Simulation summary

YbAuSn in Imm2 was studied in DFT-r2SCAN, where its C11 equals 152 GPa, its C12 equals 38.5 GPa, its C13 equals 78.0 GPa, its C22 equals 83.9 GPa, its C23 equals 39.8 GPa and its C33 equals 150 GPa.